Computed values

## silicon (111) surface, initially bare with a (2×2) adatom and rest-atom structure, with 3.9 × 10¹⁴ H atoms/cm² adsorbed, 1.53 nm² cell
r²SCAN+rVV10 results
remark: from a provisional projection
mean ICOHP of the intact back bonds to Si before the modification (surface Si bonded to 1 H of the added atoms): -4.62 eV
mean ICOHP of the intact back bonds to Si after the modification (surface Si bonded to 1 H of the added atoms): -4.50 eV

## rearranged OH-bearing amorphous SiO₂ surface at an adsorbed HCl coverage of 4.1 nm⁻², 1.45 nm² cell
r²SCAN+rVV10 results
remark: a rebuilt layer, which a real surface needn't reach; from a provisional projection; one patch of a glass that a learned potential made
mean ICOHP of the intact back bonds to Si before the modification (surface O bonded to 1 H of the added atoms): -8.80 eV
mean ICOHP of the intact back bonds to Si after the modification (surface O bonded to 1 H of the added atoms): -9.01 eV

## rearranged NH₂/NH-terminated amorphous Si₃N₄ after adsorption of 6.9 HCl/nm², 1.16 nm² cell
r²SCAN+rVV10 results
remark: a rebuilt layer, which a real surface needn't reach; from a provisional projection; one patch of a glass that a learned potential made
mean ICOHP of the intact back bonds to Si before the modification (lifted surface N bonded to 1 H of the added atoms): -7.52 eV
mean ICOHP of the intact back bonds to Si after the modification (lifted surface N bonded to 1 H of the added atoms): -8.58 eV